DFT-LDA run on MoReGaC in P-3m1, on the lattice of MoMnGaC finished: calculated band gap = 0.00 eV